Q: What does r2SCAN+rVV10 give for HfO2 with the monoclinic P21/c structure and dual cation substitution by Ba (3.12%) and W (3.12%) (fully relaxed Hf30BaWO64 supercell, one special quasi-random structure)?
A: The mean Born effective charge of Ba is 2.90 e, the mean Born effective charge of Hf is 5.17 e, the mean Born effective charge of W is 6.74 e and the mean Born effective charge of O is -2.57 e.